Crystal; Space group; System; Theory; Remark; Volume [Å³ per atom]
La4BiS7; P-4m2; 2 GPa; PET-OMat-S (machine-learned potential); -; 23.5
Fe4MnRuPt4Ni2; P4mm; -; HSE06; doubtful; 13.8